Crystal  System  Functional  Remark  Isotropic ²⁷Al HFCC [MHz]  Axial part b of the aluminum-27 hyperfine interaction (A∥ = A_iso + 2b) [MHz]
aluminum nitride  defect pair of substitutional Zn on the Al site and substitutional Zn on the Al site, charge -1, spin 1/2, about Cs symmetry, nucleus: Al with 4 N at 1.87 to 1.91 Å, 4.36 Å from the atom with the most spin, mean of 2 alike  HSE  the isotropic part lacks core polarization  -4.20  0.58